Simulation summary

Within r2SCAN+D3(BJ), Ta₂O₅ (Cmmm) (remark: without LO-TO splitting) is found to have a top zone-centre optical mode of 866 1/cm.